monoclinic Ni$_{2}$CoB$_{2}$ in C2/m was studied in r2SCAN meta-GGA, where its formation energy per atom equals -0.2 eV atom⁻¹. orthorhombic NbAgLi$_{2}$O$_{4}$ in Cmcm was studied in r2SCAN meta-GGA, where its mean atomic volume equals 13 A^3/atom. Within r2SCAN meta-GGA, hexagonal NbKCl$_{3}$ in P6$_{3}$/mmc is found to have a maximum local moment m$_{max}$ of 1.46 Bohr magnetons and a saturation magnetisation μ_0M_s of 0.00 T. Within HSE06 hybrid DFT, cubic BeHg$_{3}$Te$_{4}$ in P-43m is found to have a mean atomic volume of 32 A^3/atom. trigonal W$_{2}$LuRbO$_{8}$ in P-3m1 was studied in HSE06 hybrid DFT, where its calculated VBM–CBM gap equals 6.3 eV. Within r2SCAN+rVV10, monoclinic AlMn$_{2}$NaO$_{6}$ in C2/m is found to have a rigidity modulus of 55 GPa and a tensile modulus of 138 GPa. orthorhombic FeMgAs in Pnma was studied in r2SCAN meta-GGA, where its formation energy per atom equals -0.3 eV atom⁻¹. hexagonal LaCaKH$_{6}$ in P-6 was studied in r2SCAN meta-GGA, where its formation energy per atom equals -0.6 eV atom⁻¹. Within r2SCAN linear response, mean field, hexagonal CoMn$_{3}$YB in P6/mmm (transition: Curie) is found to have a MFA Curie temperature from linear-response J$_{ij}$ of 1181 K. Within r2SCAN+U, tetragonal VMnCsO$_{4}$ in I-4 is found to have a volumetric mass density of 3.35 g/cc. Within r2SCAN meta-GGA, orthorhombic ZrScLiO$_{4}$ in Pmc2$_{1}$ is found to have a formation energy per atom of -3.4 eV atom⁻¹. orthorhombic CrSnO$_{4}$B in Pnma was studied in r2SCAN meta-GGA, where its maximum local moment m$_{max}$ equals 2.37 Bohr magnetons, its saturation magnetisation μ_0M_s equals 0.00 T and its FM stabilisation energy against the most favourable competing order equals -12 meV per magnetic atom. Within DFT (PBE), triclinic TaMgLi$_{3}$O$_{5}$ in P-1 is found to have a formation energy per atom of -2.5 eV atom⁻¹. rock-salt PbSe in Fm-3m was studied in r2SCAN+rVV10, where its net spin moment equals 0.0 μB per atom. orthorhombic MnCoSr$_{2}$O$_{5}$ in Pmc2$_{1}$ was studied in r2SCAN meta-GGA, where its calculated VBM–CBM gap equals 0.5 eV. hexagonal GeAs in P6$_{3}$mc was studied in r2SCAN+D4, where its mean atomic volume equals 24 A^3/atom. Within r2SCAN meta-GGA, tetragonal Cd$_{2}$TbLi$_{7}$ in P4/mmm (remark: 4f moments left out; the magnetic order is undecided) is found to have a net spin moment of 0.0 μB per atom. Within r2SCAN meta-GGA, orthorhombic PbAuPd in Pnma is found to have a formation energy per atom of -0.1 eV atom⁻¹. Within r2SCAN meta-GGA, YMn3Al4O12 in Im-3 is found to have a formation energy per atom of -2.9 eV atom⁻¹. cryolite-type NiNa$_{3}$F$_{6}$ was studied in r2SCAN+U, where its calculated minimum direct band gap equals 1.26 eV. monoclinic Cd$_{3}$C$_{2}$Se$_{2}$I$_{4}$ in Pm was studied in HSE06 hybrid DFT, where its mean atomic volume equals 43 A^3/atom. cubic Bi$_{4}$Ni$_{3}$Zr$_{3}$ in I-43d was studied in r2SCAN meta-GGA, where its net spin moment equals 0.0 μB per atom. Within evGW0, rhombohedral Ba$_{2}$PBr in R-3m is found to have a calculated VBM–CBM gap of 2.5 eV. orthorhombic MnO$_{2}$H in P2$_{1}$2$_{1}$2$_{1}$ was studied in r2SCAN+U, where its formation energy per atom equals -1.7 eV atom⁻¹. Experiment gives MnO2H (monoclinic, P21/c) a formation enthalpy of -577 kJ/mol (298 K). rhombohedral MnCaO$_{2}$ in R-3m (double counting: following, kelvin: 600) was studied in PBEsol+DMFT at 600 K, where its magnetic-ion contribution to the states at the poorer edge of the DMFT gap (0 if there is no gap or a wide band sets it) equals 0.0 % and its mean long-time local moment on manganese in dynamical mean-field theory equals 4.9 Bohr magnetons. tetragonal InIr$_{2}$Ti$_{2}$ in P4/mbm was studied in r2SCAN meta-GGA, where its calculated VBM–CBM gap equals 0.0 eV. Within DFT (PBE), rhombohedral In$_{4}$AgNa$_{3}$S$_{8}$ in R-3m is found to have a formation energy per atom of -0.7 eV atom⁻¹. FrRbHfF6 in Cm was studied in DFT (PBEsol), where its net spin moment equals 0.0 μB per atom. orthorhombic FeUSi$_{2}$ in Pnma was studied in r2SCAN meta-GGA, where its mean atomic volume equals 16 A^3/atom. Within HSE06 hybrid DFT, Si9Sb in P-3m1 is found to have a calculated minimum direct band gap of 1.85 eV. SrPb2WO6 in R3 was studied in r2SCAN+rVV10, where its volumetric mass density equals 8.64 g/cc, its formation energy ΔE$_{cp}$ relative to the most competing phases equals 79 meV atom⁻¹ and its cohesive energy (E$_{coh}$) equals 5.52 eV atom⁻¹. Ra2BiCoO6 in I4/mmm was studied in r2SCAN+U, where its formation energy per atom equals -1.9 eV atom⁻¹.